Computed values

AuScF4 (space group P4/mmm, No. 123) / SevenNet-0 (machine-learned potential) (remark: without LO-TO splitting) / highest zone-center phonon: 487 cm-1
CuCaSiGe2 (space group I4mm, No. 107) / LDA / density of states within about 0.2 eV of the Fermi level: 0.235 states/eV per atom